First-principles data

According to PET-OMat-S (machine-learned potential), Ta<sub>4</sub>Pt<sub>3</sub> (space group P6/mmm) has a lowest optical phonon at the zone centre (negative if imaginary) of 44.15 cm⁻¹.